Relaxed structures from a DFT study of interstitial Li near the interface of amorphous Al2O3 on amorphous InGaZn4O7

They can include metastable forms and reference structures, such as a clean host or a free molecule. Learned potentials proposed many of the starting structures, and made any amorphous part.

A periodic cell (Al52Ga11In11LiO155Zn44, net moment 1 μB), relaxed in HSE06:
274
Lattice="11 0 0 0 11 0 0 0 25.5228" pbc="T T T"
Zn 3.523 4.349 0.033
O 5.464 3.82 0.147
Zn 0.554 1.334 0.18
O 8.571 7.759 0.182
Al 10.691 4.558 0.316
Zn 2.217 6.985 0.392
Zn 10.518 7.883 0.443
Zn 5.09 8.637 0.397
Ga 6.633 0.493 0.499
O 7.01 9.727 0.567
In 7.589 5.825 0.69
O 3.195 8.846 0.762
Zn 8.599 2.305 1.402
O 2.988 5.594 1.401
O 6.009 7.207 1.427
O 3.92 1.863 1.652
O 10.417 1.554 1.791
O 7.739 3.987 2.039
O 6.85 1.372 2.088
O 10.87 4.452 2.094
O 0.875 7.589 2.078
In 7.744 8.451 2.126
In 5.688 3.199 2.257
Zn 4.449 6.516 2.369
O 8.649 6.576 2.539
Zn 1.357 5.668 2.566
Zn 2.364 8.907 2.603
Zn 10.683 10.9 2.757
Ga 3.049 0.977 3.029
O 9.537 9.346 2.954
O 1.667 10.696 2.999
Zn 0.317 2.781 3.158
O 4.848 4.874 3.3
Zn 10.504 7.693 3.53
In 8.915 4.812 3.63
O 3.792 7.926 3.6
O 6.968 9.614 3.631
O 4.397 0.018 3.814
Zn 6.317 0.666 3.849
O 2.164 2.444 3.792
O 5.527 2.543 4.353
O 1.935 5.479 4.441
Zn 5.272 8.989 4.401
Ga 8.65 10.033 4.604
O 10.181 3.391 4.684
In 3.413 3.869 4.657
O 10.276 0.184 4.755
Zn 5.757 5.731 4.802
O 0.935 8.427 4.842
O 9.933 6.352 5.007
Zn 2.599 7.313 5.054
Zn 1.057 10.387 5.068
O 7.681 0.465 5.343
O 7.569 5.02 5.272
O 6.359 7.392 5.502
Zn 4.26 0.517 5.697
In 0.354 4.854 5.741
O 8.915 8.684 5.841
Zn 9.42 1.608 5.894
Ga 8.135 6.883 5.877
O 4.647 4.674 6.076
O 2.397 0.25 6.169
In 6.44 3.255 6.17
O 5.089 9.773 6.183
In 10.772 8.009 6.573
O 1.817 3.62 6.665
O 3.234 7.75 6.823
Zn 6.627 10.858 6.891
O 5.358 1.503 7.002
Zn 1.509 1.701 6.986
Zn 5.267 8.102 7.121
O 8.182 2.49 7.153
O 0.552 6.214 7.412
Zn 2.781 9.632 7.397
O 10.699 1.51 7.583
O 0.784 9.443 7.594
O 8.684 6.892 7.715
Zn 4.673 5.154 7.958
O 6.246 4.085 8.201
Zn 2.301 6.847 8.236
Zn 9.704 2.916 8.527
Ga 1.957 3.88 8.518
O 5.594 6.813 8.491
O 6.804 9.828 8.493
Zn 4.228 1.249 8.554
Zn 0.039 10.876 8.614
Zn 7.001 2.405 8.783
Zn 7.308 5.668 8.786
O 2.548 2.168 8.901
Zn 10.251 5.771 8.926
O 3.816 10.369 8.891
In 8.292 8.549 9.019
O 3.11 5.162 9.115
O 0.4 4.058 9.448
O 8.79 4.52 9.362
O 9.494 10.14 9.675
O 5.676 1.492 9.922
O 2.419 7.733 9.898
O 8.59 2.1 10.099
Zn 5.683 10.329 10.085
O 1.118 0.025 10.278
O 10.489 7.144 10.274
Zn 5.518 7.34 10.341
O 7.524 7.169 10.371
In 2.815 9.68 10.621
Ga 8.525 0.391 10.714
In 2.127 1.758 10.954
Ga 8.415 3.755 11.101
Ga 1.116 7.286 11.075
Zn 3.455 5.168 11.184
O 4.739 8.913 11.179
Zn 10.754 9.942 11.326
Ga 5.392 2.548 11.378
O 6.609 3.948 11.416
Zn 0.352 4.455 11.405
O 7.123 10.524 11.407
O 3.691 3.251 11.531
O 3.49 0.39 11.748
Zn 8.971 7.009 11.655
O 9.552 5.022 11.882
O 4.923 6.21 11.909
O 1.217 8.851 12.036
O 0.643 2.659 12.126
O 1.686 5.8 12.107
O 9.654 0.33 12.21
O 9.404 8.664 12.609
Zn 6.444 5.397 12.784
O 8.496 2.723 12.942
Zn 4.664 7.954 12.855
Ga 10.145 1.899 13.027
Zn 7.992 9.889 12.995
O 5.616 1.717 13.15
Al 4.083 0.646 13.355
O 7.927 6.337 13.681
Zn 10.991 8.645 13.663
Zn 9.605 5.396 13.826
Zn 4.285 3.304 14.038
Al 1.95 6.102 14.041
O 3.013 7.574 13.974
Ga 7.108 2.513 14.116
Zn 1.48 2.818 14.116
O 3.092 1.754 14.191
O 2.778 4.513 14.272
O 0.224 6.809 14.288
O 4.168 10.119 14.259
O 10.733 4.033 14.425
O 6.166 4.139 14.37
O 5.936 8.154 14.352
O 0.024 1.439 14.507
O 7.176 10.452 14.648
O 1.144 9.82 14.71
Al 2.742 9.135 14.809
Al 7.423 7.363 15.052
Al 5.649 9.756 15.294
Li 4.445 7.305 15.413
Al 0.285 0.121 15.553
O 7.737 1.84 15.757
O 8.861 7.921 15.927
Al 8.041 0.125 15.998
O 1.781 5.942 16.018
O 9.677 10.468 15.972
Al 10.811 3.877 16.136
Al 5.898 4.737 16.113
Al 0.225 6.73 16.089
O 4.591 3.257 16.172
Al 2.909 4.43 16.172
O 4.305 5.692 16.214
O 1.506 3.249 16.301
O 6.703 6.374 16.308
O 3.178 8.689 16.426
O 5.333 0.171 16.558
O 10.105 5.504 16.667
O 6.17 8.852 16.77
O 7.427 4.16 16.971
O 0.353 8.248 17.01
Al 9.724 8.996 16.966
O 0.908 0.551 17.055
Al 4.846 1.785 17.122
O 9.852 2.949 17.218
Al 7.992 2.536 17.484
Al 1.632 1.992 17.56
Al 8.584 5.34 17.607
Al 1.996 8.691 17.717
O 7.705 10.908 17.738
Al 3.581 6.193 17.779
Al 6.427 7.432 17.886
O 3.299 1.514 17.957
O 3.04 4.557 18.047
Al 6.043 10.202 18.009
O 6.19 2.333 18.196
O 5.088 6.476 18.615
O 7.793 6.558 18.62
O 2.459 7.234 18.583
O 9.51 9.401 18.682
O 2.216 10.011 18.832
O 8.818 1.839 19.005
O 1.083 2.874 18.982
Al 10.2 3.034 19.099
O 9.168 4.529 19.139
O 6.018 8.783 19.147
Al 8.94 0.088 19.23
O 5.092 0.104 19.338
Al 3.332 0.309 19.259
Al 5.782 3.034 19.739
Al 2.497 4.075 19.662
O 1.123 5.309 20.041
O 6.495 4.613 20.124
Al 10.01 8.463 20.075
O 3.989 3.024 20.162
Al 8.202 5.587 20.199
Al 5.246 5.837 20.249
O 0.736 8.387 20.163
O 10.673 0.237 20.263
Al 1.995 6.977 20.324
Al 1.172 10.128 20.416
O 9.378 6.942 20.496
O 3.578 5.511 20.647
Al 5.062 8.571 20.611
O 7.774 10.78 20.557
O 2.454 0.375 20.79
Al 6.123 0.277 20.882
O 10.486 3.029 20.941
O 3.331 8.27 20.97
O 5.978 2.008 21.159
O 5.89 7.111 21.267
Al 0.486 4.407 21.397
O 9.506 9.152 21.639
Al 10.74 1.425 21.655
O 5.307 9.929 21.672
Al 4.367 2.556 21.877
O 2.114 3.784 21.948
O 8.342 5.544 22.049
O 1.829 6.623 22.125
Al 9.027 7.286 22.211
Al 8.427 10.469 22.229
O 0.942 10.054 22.36
O 9.235 1.117 22.516
Al 3.253 5.299 22.502
Al 2.35 0.288 22.58
Al 2.983 8.025 22.75
O 3.986 1.089 22.76
O 4.715 4.046 22.806
O 1.08 1.607 22.882
O 10.742 4.827 22.948
O 6.847 0.28 22.985
Al 5.98 7.19 23.148
O 7.639 7.91 23.051
O 4.209 6.775 23.164
O 10.443 7.483 23.275
O 7.537 3.359 23.4
Al 8.926 4.574 23.36
Al 10.629 9.287 23.385
Al 5.07 10.512 23.394
Al 7.893 1.638 23.539
O 3.259 9.803 23.462
Al 1.627 3.241 23.711
Al 0.816 6.338 23.653
O 8.983 9.935 23.89
Al 6.026 4.189 24.026
O 2.248 5.042 24.043
O 5.744 8.836 24.104
O 1.944 7.834 24.214
O 6.533 5.844 24.25
Al 7.718 8.887 24.57
O 3.009 2.71 24.686
O 0.383 3.145 25.044
Al 2.12 9.55 24.985
O 5.04 0.382 25.071
O 9.07 4.722 25.128
O 0.307 9.506 25.084
O 8.005 1.456 25.257
O 2.165 0.313 25.419
O 0.345 6.128 25.411
Al 3.611 1.337 25.519

A periodic cell (Al104Ga22In22LiO310Zn88, charge +1), relaxed in HSE06:
547
Lattice="11 11 0 -11 11 0 0 0 25.5228" pbc="T T T"
Zn 3.54 4.354 0.026
Al -7.378 12.338 0.005
Al 3.622 12.333 0.042
Zn 3.567 15.373 0.042
Zn 0.564 1.338 0.173
O -2.435 7.747 0.162
Zn 0.564 12.327 0.189
O -5.517 14.816 0.157
O 5.516 14.88 0.167
O -2.414 18.766 0.197
Al -0.308 4.57 0.313
Al -0.289 15.569 0.336
Zn 2.235 6.98 0.378
Zn -0.481 7.893 0.413
Zn -5.9 8.625 0.369
Zn 5.1 8.644 0.393
Zn 2.259 17.959 0.355
Zn -0.458 18.892 0.435
Ga -4.351 11.487 0.496
Ga 6.649 11.501 0.5
O -3.985 9.72 0.558
O 7.015 9.733 0.578
In -3.421 5.82 0.666
In -3.391 16.833 0.682
O -7.791 8.832 0.765
O 3.206 8.835 0.771
O 3.001 5.596 1.403
O -4.978 7.196 1.422
O 6.025 7.206 1.431
Zn -2.384 13.299 1.401
Zn 8.623 13.304 1.41
O 3.005 16.602 1.425
O -7.065 12.861 1.667
O 3.959 12.863 1.694
O -0.558 1.557 1.812
O -0.566 12.562 1.822
O -3.226 3.988 2.061
O -0.121 4.464 2.096
O 0.879 7.595 2.084
In -3.245 8.453 2.103
In 7.756 8.454 2.122
O -4.134 12.363 2.095
O 6.874 12.369 2.101
O -3.232 14.983 2.054
O -0.12 15.472 2.119
O 0.877 18.598 2.096
In -5.288 14.191 2.252
In 5.722 14.201 2.261
Zn 4.463 6.517 2.364
Zn 4.467 17.525 2.376
O -2.321 6.595 2.549
Zn 1.366 5.686 2.556
Zn -8.625 8.899 2.599
Zn 2.367 8.907 2.606
Zn 1.371 16.698 2.569
O -2.336 17.582 2.562
Zn -0.292 10.904 2.781
Zn 10.71 10.898 2.775
O -1.459 9.364 2.938
O -9.319 10.685 3.028
O 1.678 10.692 3.04
Ga -7.942 11.966 3.034
O -1.455 20.356 2.954
Ga 3.06 11.968 3.05
Zn 0.338 2.793 3.151
Zn 0.335 13.793 3.162
O 4.872 4.873 3.296
O 4.876 15.88 3.307
Zn -0.51 7.694 3.521
Zn -0.498 18.695 3.539
In -2.061 4.831 3.637
O -7.198 7.92 3.615
O 3.799 7.916 3.605
O -4.038 9.591 3.623
O 6.968 9.597 3.633
In -2.063 15.818 3.641
O 2.182 2.446 3.795
O -6.599 11.021 3.836
O 4.405 11.016 3.841
O 2.182 13.453 3.799
Zn -4.69 11.651 3.85
Zn 6.314 11.653 3.854
O 1.961 5.465 4.431
Zn -5.707 8.953 4.434
Zn 5.29 8.953 4.416
O -5.459 13.546 4.356
O 5.547 13.549 4.354
O 1.959 16.474 4.446
In 3.444 3.86 4.63
Ga -2.36 10.019 4.583
Ga 8.65 10.017 4.595
In 3.441 14.87 4.628
O -0.787 3.407 4.679
O -0.789 14.407 4.691
Zn -5.244 5.729 4.831
O 0.925 8.395 4.85
O -0.733 11.173 4.774
O 10.283 11.17 4.771
Zn -5.232 16.712 4.817
O 0.931 19.395 4.864
O -1.035 6.315 5.018
O -1.043 17.321 5.025
Zn 2.604 7.315 5.055
Zn -9.954 10.347 5.13
Zn 1.025 10.348 5.14
Zn 2.616 18.323 5.075
O -3.419 5.03 5.276
O 7.682 11.437 5.35
O -3.416 16.011 5.283
O -3.33 11.432 5.353
O 6.356 7.368 5.529
O -4.654 7.38 5.552
In 0.389 4.844 5.727
Zn -6.743 11.481 5.722
Zn 4.256 11.471 5.728
In 0.384 15.85 5.737
O -2.077 8.637 5.766
O -2.073 19.645 5.795
Ga -2.878 6.874 5.899
Zn -1.587 12.552 5.941
Zn 9.422 12.552 5.924
Ga -2.87 17.869 5.895
O 4.643 4.648 6.077
O 4.636 15.652 6.08
O 5.105 9.745 6.183
O -5.909 9.755 6.195
O -8.598 11.225 6.2
O 2.392 11.239 6.189
In -4.556 14.224 6.185
In 6.443 14.236 6.171
In -0.256 7.956 6.576
In -0.245 18.966 6.59
O 1.803 3.595 6.666
O 1.791 14.605 6.682
O 3.23 7.74 6.829
O 3.245 18.743 6.846
Zn -4.37 10.823 6.914
Zn 6.634 10.824 6.901
Zn 1.515 1.671 7.016
O -5.638 12.472 7.019
O 5.369 12.475 7.006
Zn 1.514 12.679 7.031
O 8.192 13.479 7.132
Zn -5.687 8.138 7.217
Zn 5.286 8.116 7.177
O -2.822 13.459 7.163
O 0.557 6.177 7.407
Zn 2.741 9.602 7.42
O 0.557 17.181 7.42
O 0.726 9.464 7.519
Zn -8.23 9.604 7.456
O 0.757 20.447 7.548
O -0.299 1.479 7.592
O -0.305 12.5 7.601
O -2.273 6.928 7.723
O -2.281 17.91 7.724
Zn 4.684 5.131 7.963
Zn 4.678 16.133 7.967
Zn 2.313 6.806 8.229
O -4.743 15.065 8.191
O 6.253 15.064 8.181
Zn 2.318 17.822 8.243
Zn -1.283 2.889 8.526
Ga 1.97 3.847 8.519
O -5.408 6.777 8.532
O 5.605 6.782 8.505
O -4.232 9.686 8.464
O 6.798 9.739 8.475
Ga 1.955 14.865 8.532
Zn 0.014 10.854 8.633
Zn -6.765 12.212 8.581
Zn 4.237 12.213 8.566
Zn -1.307 13.88 8.57
Zn 0.057 21.849 8.648
Zn -3.695 5.655 8.82
Zn -4.01 13.394 8.822
Zn 7.009 13.39 8.777
Zn -3.684 16.652 8.81
Zn -0.752 5.75 8.944
O -7.171 10.331 8.937
O 3.822 10.332 8.87
O -8.455 13.13 8.889
O 2.56 13.154 8.894
Zn -0.749 16.746 8.957
O 3.113 5.139 9.101
In -2.671 8.537 9.124
In 8.322 8.537 9.097
O 3.11 16.147 9.113
O -2.21 4.492 9.323
O 0.398 4.033 9.415
O -2.213 15.5 9.368
O 0.394 15.039 9.451
O 9.519 10.133 9.697
O -1.514 10.161 9.709
O 2.363 7.743 9.859
O 5.702 12.441 9.913
O -5.333 12.453 9.947
O 2.4 18.747 9.88
Zn -5.296 10.281 10.095
Zn 5.709 10.288 10.094
O -2.445 13.085 10.112
O 8.592 13.07 10.069
O 1.153 11.011 10.244
O -0.545 7.149 10.265
O -9.847 10.991 10.287
O -0.528 18.143 10.275
O -3.467 7.117 10.4
Zn -5.477 7.312 10.389
Zn 5.533 7.302 10.362
O -3.461 18.134 10.398
In 2.823 9.658 10.615
In -8.141 9.639 10.707
Ga -2.441 11.407 10.844
Ga 8.552 11.387 10.75
In -8.852 12.711 10.977
In 2.131 12.743 10.965
Ga -2.569 3.709 11.082
Ga 1.09 7.283 11.066
Ga -2.601 14.733 11.13
Ga 1.108 18.289 11.066
Zn 3.46 5.126 11.211
O 4.737 8.881 11.169
Zn 3.467 16.147 11.212
O -6.221 8.876 11.255
Zn 0.403 4.4 11.378
Zn -0.214 10.003 11.373
O 7.181 10.425 11.384
O -3.858 10.475 11.403
Ga -5.619 13.509 11.417
Ga 5.411 13.515 11.363
O -4.417 14.932 11.4
O 6.621 14.924 11.35
Zn 0.362 15.458 11.419
Zn -0.216 20.98 11.402
O -7.328 14.205 11.482
O 3.714 14.227 11.495
Zn -2.019 6.973 11.709
O 3.51 11.369 11.719
Zn -2.025 18.004 11.713
O -1.401 4.955 11.824
O -7.526 11.342 11.849
O -6.054 6.173 11.942
O 4.919 6.183 11.913
O -1.446 16.003 11.889
O 1.205 8.842 12.031
O 1.227 19.839 12.044
O 0.686 2.639 12.139
O 1.692 5.781 12.062
O 1.706 16.801 12.075
O -1.2 11.45 12.187
O 9.667 11.363 12.236
O 0.706 13.695 12.152
O -1.654 8.692 12.597
O -1.516 19.646 12.667
Zn -4.525 5.336 12.765
Zn -4.568 16.358 12.803
O -2.522 2.677 12.899
Zn 4.649 7.928 12.862
O -2.55 13.686 12.917
Zn -6.254 7.877 12.983
Zn -3.3 9.611 13.023
Zn 8.057 9.87 13.019
Ga -0.827 1.951 13.114
O 5.648 12.666 13.108
Ga -0.833 13.011 13.107
O -5.394 12.687 13.168
Al 4.117 11.607 13.326
Al -6.893 11.57 13.448
O -2.994 6.251 13.618
Zn -0.066 8.635 13.646
O -3.076 17.334 13.67
Zn 0.105 19.591 13.709
Zn -1.351 5.257 13.77
Zn -1.39 16.401 13.85
O 3.031 18.572 13.901
Al 1.907 6.082 14.024
O 2.99 7.535 13.961
Zn 4.309 14.286 14.03
Al 2.041 17.105 14.03
O -4.646 8.322 14.142
Ga -3.901 13.474 14.136
Ga 7.12 13.459 14.106
Zn 1.545 13.78 14.117
Zn 1.533 2.699 14.165
O 0.149 6.736 14.151
O 4.169 10.083 14.231
O 3.144 12.72 14.165
Zn -6.707 14.27 14.186
O 2.756 15.476 14.24
O 2.732 4.471 14.275
O 5.933 8.152 14.331
O -7.835 12.688 14.325
O 6.194 15.091 14.325
O 0.272 17.713 14.314
O 0.173 1.233 14.415
O -0.413 3.761 14.396
O -6.756 10.018 14.361
O -0.429 14.886 14.389
O -4.835 15.123 14.381
O 0.099 12.413 14.512
O 7.193 10.437 14.64
O -3.798 10.647 14.63
O 1.13 9.757 14.71
Al 2.743 9.095 14.796
O 1.268 20.667 14.862
Al -3.387 7.326 14.987
Al -8.123 8.957 14.97
Al -3.61 18.34 15.053
Al 5.656 9.743 15.283
Al -5.204 9.762 15.279
Li 4.49 7.286 15.466
Al 0.317 11.088 15.546
Al -10.649 11.009 15.583
O 7.765 12.81 15.74
O -1.853 7.836 15.82
O -3.22 12.909 15.787
O 1.586 5.917 15.927
Al 0.007 6.77 15.981
O 9.702 10.398 15.959
O -1.304 10.463 15.974
Al 8.078 11.097 15.989
Al -2.9 11.199 16.002
Al 5.921 15.765 16.043
O 4.41 16.693 16.029
O 1.938 17.033 16.036
O -2.189 18.857 15.967
Al -0.262 3.832 16.123
O 4.589 14.218 16.126
Al -0.205 14.786 16.097
Al 3.022 15.423 16.149
Al -5.118 15.711 16.143
Al 0.319 17.687 16.123
Al 2.755 4.515 16.181
O 4.207 5.673 16.232
O -6.326 14.247 16.224
O 1.45 3.237 16.299
O -4.068 6.351 16.276
O 1.526 14.274 16.256
O -4.424 17.378 16.27
O 3.207 8.679 16.409
O 5.335 11.148 16.538
O -1.016 5.437 16.555
O -7.811 8.439 16.612
O -5.657 11.158 16.593
O -4.613 8.887 16.715
O -0.802 16.445 16.651
O 6.201 8.844 16.759
O -3.639 4.103 16.957
O 0.386 8.216 17.016
Al -1.205 9.008 16.968
O 0.921 11.553 17.046
O -3.537 15.198 17.003
Al -1.312 19.94 16.985
O -10.106 11.539 17.085
Al 4.852 12.766 17.093
O 0.315 19.198 17.059
O -1.163 2.877 17.227
Al -6.138 12.777 17.166
O -1.139 13.925 17.246
Al 3.497 17.488 17.397
Al -2.558 5.383 17.511
Al 1.652 13.004 17.515
Al 7.967 13.507 17.497
Al -3.003 13.553 17.53
Al 1.608 1.99 17.574
Al -2.313 16.311 17.627
Al 2.027 8.645 17.698
O 7.715 10.916 17.73
O -3.255 10.996 17.747
Al -4.588 7.472 17.835
Al 1.915 19.66 17.843
Al 3.643 6.137 17.858
Al 6.457 7.407 17.87
O 3.306 12.506 17.929
O 3.111 15.708 17.937
O 2.972 4.546 18.049
Al -4.904 10.243 17.998
Al 6.052 10.186 17.994
O -7.711 12.529 17.968
O 6.17 13.292 18.199
O -4.785 13.351 18.234
O -5.998 6.584 18.447
O 5.163 6.4 18.633
O -3.254 6.598 18.617
O 2.524 7.221 18.596
O -3.15 17.546 18.572
O 2.386 18.179 18.614
O -1.494 9.406 18.666
O -1.502 20.411 18.693
O 2.221 9.985 18.811
O -8.783 10.032 18.855
O 1.123 13.922 18.918
O 1.061 2.874 19
O 8.784 12.851 19.048
Al -0.843 3.059 19.091
O -1.884 4.551 19.061
O -5.015 8.828 19.095
O 6.017 8.754 19.133
O -2.166 12.876 19.069
Al -0.749 14.034 19.115
Al -2.038 11.117 19.242
Al 8.932 11.1 19.238
Al 3.326 11.295 19.224
O -1.758 15.544 19.171
O -5.894 11.147 19.339
O 5.082 11.069 19.32
Al -7.661 11.326 19.269
Al 2.531 15.173 19.488
Al 2.474 4.055 19.674
Al 5.737 14.066 19.707
Al -5.19 14.052 19.771
O -4.562 4.661 20.036
O 1.132 5.319 20.053
Al -5.811 5.907 20.069
Al -0.98 8.461 20.054
O 3.947 14.082 20.1
O 1.147 16.266 20.073
Al -0.99 19.493 20.093
Al -2.826 5.602 20.151
O 0.746 8.374 20.152
O -6.993 14.046 20.175
O -4.459 15.622 20.174
Al -2.762 16.59 20.202
O 0.735 19.403 20.161
Al 5.281 5.838 20.296
Al 2.012 6.978 20.327
O -0.316 11.223 20.25
O 10.674 11.247 20.279
Al 2.029 17.939 20.332
Al -9.82 10.14 20.438
Al 1.186 10.114 20.391
O -1.62 6.941 20.466
O -1.66 17.987 20.504
Al -5.956 8.604 20.576
Al 5.074 8.596 20.615
O -3.221 10.779 20.553
O 7.76 10.79 20.567
O 3.572 16.554 20.63
O 3.6 5.527 20.659
O -8.538 11.398 20.803
O 2.453 11.379 20.765
O -0.541 3.061 20.943
Al -4.869 11.292 20.873
Al 6.103 11.314 20.854
O -0.427 13.982 20.948
O -7.682 8.303 20.97
O 3.342 8.288 20.983
O 5.904 13.035 21.131
O -5.137 7.125 21.183
O -5.011 13.019 21.188
O 5.901 7.137 21.291
Al 0.478 4.423 21.401
Al 0.59 15.33 21.427
Al -0.269 1.452 21.649
O -1.476 9.151 21.624
O -5.692 9.946 21.662
O 5.312 9.961 21.674
Al -0.231 12.383 21.674
O -1.482 20.175 21.668
Al 4.263 13.611 21.84
Al -6.625 13.564 21.889
O 2.112 3.794 21.951
O -2.658 5.543 22.016
O 2.207 14.735 22.044
O 1.84 6.632 22.132
O -2.603 16.535 22.065
O 1.843 17.614 22.136
Al -1.965 7.284 22.179
Al -2.574 10.454 22.222
Al 8.42 10.491 22.238
Al -1.966 18.285 22.228
O 0.947 10.06 22.341
O -10.038 10.055 22.374
Al 3.259 5.311 22.508
O -1.752 12.1 22.517
O 9.238 12.131 22.526
Al 3.293 16.311 22.504
Al -8.645 11.301 22.587
Al 2.36 11.292 22.56
Al -8.013 8.041 22.741
Al 2.991 8.039 22.756
O -7.012 12.105 22.781
O 3.967 12.122 22.754
O -6.275 15.053 22.824
O 4.722 15.059 22.812
O 1.075 1.618 22.889
O 1.088 12.588 22.932
O -0.256 4.841 22.958
O -3.361 7.925 22.995
O -4.143 11.276 22.996
O 6.847 11.309 23.006
O -0.196 15.783 22.965
Al -5.012 7.191 23.076
O 7.652 7.9 23.078
O -6.776 6.801 23.152
O 4.213 6.786 23.184
Al 5.983 7.205 23.166
Al -2.079 4.593 23.346
O -0.559 7.484 23.269
O -0.545 18.479 23.284
Al -0.366 9.29 23.365
Al -5.92 10.52 23.39
Al 5.076 10.555 23.389
O -3.433 14.357 23.416
O 7.546 14.371 23.4
Al -2.021 15.554 23.363
Al -0.372 20.296 23.379
O -7.728 9.816 23.476
O 3.258 9.827 23.478
Al -3.089 12.629 23.54
Al 7.901 12.655 23.549
Al 0.818 6.347 23.65
Al 1.627 3.248 23.715
Al 0.835 17.336 23.653
Al 1.66 14.244 23.766
O -2.014 9.921 23.882
O 8.982 9.949 23.904
Al -4.95 15.189 24.03
Al 6.037 15.204 24.005
O 2.254 5.047 24.05
O -5.236 8.838 24.088
O 5.751 8.856 24.105
O 2.291 16.071 24.083
O -4.447 5.861 24.21
O 1.945 7.848 24.218
O 1.953 18.847 24.212
O -4.467 16.849 24.269
Al -3.291 8.875 24.541
Al 7.726 8.896 24.578
O -7.999 13.712 24.707
O 3.028 13.716 24.754
Al -8.87 9.553 24.987
Al 2.128 9.562 24.997
O 0.382 3.151 25.054
O -1.929 4.733 25.125
O 0.311 9.523 25.073
O -5.947 11.387 25.079
O 5.05 11.4 25.083
O 0.407 14.148 25.092
O -1.905 15.726 25.137
O 0.313 20.517 25.085
O -2.973 12.449 25.264
O 8.02 12.473 25.271
O 0.352 6.139 25.414
O 0.364 17.136 25.422
O -8.824 11.311 25.454
O 2.181 11.304 25.512
